Simulation summary

[LAK] rhombohedral BaPbSSe [R3m], neutral Pb vacancy (V_Pb), supercell of 28 atoms: calculated widest gap near the Fermi level = 2.613 eV, calculated gap between filled and empty levels = 0.000 eV
[PBEsol] rhombohedral MgMnO3 [R-3], neutral Mg vacancy (V_Mg), supercell of 40 atoms (remark: doubtful: the moment doesn't fit the electron count, so bands are partly filled on this k-mesh): net spin moment of the cell = 1.817 μB, largest spin moment on one atom = 2.628 μB